Formula & Space group & Case & Method & Separation of the gallium–nitrogen neighbours most extended by the load at 12.5% applied tensile strain [angstrom] & Separation of the gallium–nitrogen neighbours most extended by the load at 13.6% applied tensile strain [angstrom] & Separation of the gallium–nitrogen neighbours most extended by the load at 15% applied tensile strain [angstrom] & Separation of the gallium–nitrogen neighbours most extended by the load at 17.5% applied tensile strain [angstrom] \\
\hline
GaN & F-43m, #216 & stretched along [111], otherwise unconstrained & r²SCAN & 2.188 & 2.230 & 2.285 & 2.435 \\